According to PBEsol ΔSCF on r2SCAN+rVV10 geometries, an Al atom (bonded to 3 Cl, and to O of the surface) of intact adsorbed AlCl3 on hydroxylated α-quartz SiO₂(101̄0) with 7.6 vicinal silanol groups per nm² (surface coverage 0.76 nm⁻²) (remark: not checked against measurements) has a XPS chemical shift of Al 2p3/2 vs. Al bonded to 3 Cl in AlCl₃(g) of -1.66 eV. At the rev-vdW-DF2//r2SCAN+rVV10 level, the etch step SF6(g) → 2 F (each on 2 Hf) + SF4 (on 1 O), with the surface's O-Hf formed, and Hf-O parted (SF6 breaking its S-F bond) on clean monoclinic HfO₂(001) surface (1.06 nm² surface cell) (remark: not checked against measurements; the surface is metastable, as it has a lower form) shows an E_a from the adsorbed state of 0.85 eV, a transition-state energy relative to the separated reactants of 0.61 eV, a barrier height for the reverse reaction of 3.81 eV and a max_(i<j) (E_j − E_i) along the reaction path of 0.85 eV.